Simulation summary

| Crystal | Space group | Theory | Remark | Theoretical band gap [eV] |
|---|---|---|---|---|
| Tl2LaPrS4 | P2/m | HSE06 | 4f levels left out | 2.33 |